When the (130) surface of Zr4N5H (space group I4) is calculated with r²SCAN, the surface energy is 1.4 J m-2.
When the (0 0 1) surface of orthorhombic Ag₂BaGeS₄ (space group Ama2) is calculated with r2SCAN+rVV10, the surface energy is 0.7 J m-2.